{"compound": "CsPd2P4", "space_group": "I4/mmm", "system": "(112) surface", "method": "r²SCAN", "work function [eV]": 3.97}